DFT results

- clean (111) surface of Ir, reaction MoO2Cl* → MoO2* + Cl* (further dissociation; following MoO2Cl2 → MoO2Cl* + Cl*; the grafted Mo is bonded to three Ir of the surface), 1.02 nm² cell: r2SCAN+rVV10 (remark: not checked against measurements) activation barrier 0.69 eV, reverse barrier 0.23 eV
- diffusion of the Sc vacancy along the coincidence interface of Al3Sc(111) with Ru(0001), matched at 3:13 surface cells, rotated by 16.1°, Ru strained by 2.7% and 2.7%: r²SCAN (remark: this method missed its lab check; an idealized interface) segregation energy from the same defect in bulk Al3Sc (negative if bound) -0.80 eV